Simulation summary

* amorphous oxide with a metal composition of In:Ga:Zn = 5:1:3, O atom (of those within 4 Å) whose 1s level changes most at an O vacancy (charge +2): HSE06 on r²SCAN geometries (remark: such values missed their lab check; a learned potential made the glass; some sites aren't minima in HSE06; some sites include a lasting rearrangement of the glass) unsigned ¹⁷O QCC (C_Q), avg. of 16 sites 3.35 MHz, min abs(C_Q) of ¹⁷O over 16 sites 1.64 MHz, greatest magnitude of C_Q = e²qQ/h for ¹⁷O among 16 sites 6.03 MHz, ¹⁷O C_Q magnitude std. dev. (1σ, 16 sites) 1.55 MHz, mean absolute nuclear quadrupole coupling constant C_Q of oxygen-17 across the 3 sites bonded to 2 indium and 2 zinc neighbours 2.48 MHz, mean absolute nuclear quadrupole coupling constant C_Q of oxygen-17 across the 4 sites bonded to 3 indium and 1 zinc neighbours 2.25 MHz
* the reaction MoCp2(NH)* → MoCp(NH)* + (Cp)* on Mo/N-terminated β-Mo2N(001): harmonic transition-state theory on RPBE//rev-vdW-DF2 (remark: the barrier may be far too high, as the path may not begin at the reactant's lowest pose) log10 of the site-normalized backward rate constant in s⁻¹ at unit coverages, 300 °C -0.8
* the reaction CH3CO* → CH2CO* + H* on Ir(111) precovered with 15.5 Zn per nm², 1.03 nm² cell: rev-vdW-DF2 (remark: not checked against measurements) reaction energy for separately adsorbed reactants and products 1.11 eV
* bare (111) facet of bixbyite-structured In2O3, reaction In(Me2amd)3* + 3 H* (on O) → In vacancy holding 3 H + In(Me2amd)3(g) (Me2amd = N,N'-dimethylacetamidinate) at a top In atom (originally bonded to 5 O), 1.78 nm^2 surface supercell: RPBE//r²SCAN+rVV10 (remark: not checked against measurements; a state may be metastable) energy to desorb the etch product -0.96 eV
* dissociative electron attachment to gas-phase CFCl yielding CCl⁻ + F: PBE0-D3(BJ)//ωB97X-D3(BJ) (remark: not checked against measurements) 0 K thermochemical threshold energy 3.62 eV
* amorphous oxide with a metal composition of In:Ga:Zn = 1:3:6, In atom (bonded to 5 O; 3.65 Å from the defect) at an O vacancy holding one H (charge -1; as H on metal; the missing O was bonded to 1 Ga and 2 Zn; nearest metals Ga at 1.5 Å, Zn at 1.7 Å, Zn at 1.8 Å, Zn at 2.7 Å and Ga at 3.3 Å): r2SCAN (remark: such values missed their lab check, which had only other elements; a learned potential made the glass; metals trap two of the electrons, and in HSE06 such forms are almost never as stable as charge +1; the sign means little, as η is near 1) ¹¹⁵In C_Q -130 MHz, electric-field-gradient (EFG) asymmetry η 0.97
* the reaction Al(C2H5)3* → Al(C2H5)2* + C2H5* on Al/Rh-terminated RhAl(110): RPBE//rev-vdW-DF2 intrinsic activation energy of the surface step, from the adsorbed reactant 0.36 eV, ETS relative to the gas-phase reactant 0.20 eV
* gaseous ZrCl3(hfac), hfac: hexafluoroacetylacetonato: PBE0-D3(BJ) dipole moment 3.66 D, HOMO level -8.96 eV, computed HOMO/LUMO gap, ΔEH-L 5.02 eV, zero-point vibrational energy 186.8 kJ mol⁻¹, standard entropy S° at 298 K 594 J/(mol K), harmonic wavenumber of the strongest infrared band 1249 1/cm
* GaN (10-10) surface, otherwise clean, reaction NH2* + H* → NH* + H2(g) (elimination from an adsorbed fragment; the group's H leaves with the other site's H, and its N atom bonds to that site) at two bonded surface atoms (Ga-NH2 and N-H), periodic surface cell, 1.32 nm²: rev-vdW-DF2//r²SCAN+rVV10 (remark: not checked against measurements) ΔE_rxn (separated products) 3.61 eV
* the gas-phase dissociation TaF3(OH)⁻ → TaF2(OH)⁻ + F: ωB97M-V//ωB97X-D3(BJ) (remark: not checked against measurements) dissociation energy at 0 K 6.80 eV
* TiP2 (Pnma): rev-vdW-DF2 d_min(P-P) 2.348 Å, shortest P-Ti interatomic distance 2.520 Å, d_min(Ti-Ti) 3.351 Å
* free-standing wurtzite (P6_3mc) ZnO(11-20) slab with 8 cation layers, unpassivated: r²SCAN+rVV10 (remark: not checked against measurements) polar displacement at the film centre normalised to bulk, projected on the bulk polarisation direction 102 %, magnitude of the lateral cation–anion polar displacement at the film's mid-thickness 0.636 Å, magnitude of the cation off-centring relative to the anions, perpendicular to the surface, at the centre of the film 0.001 Å